Simulation summary

- In2Bi2Se5 (space group P-3m1, trigonal): DFT-HSE06 (remark: doubtful: it includes the strain energy of another functional's geometry) formation energy -0.42 eV/atom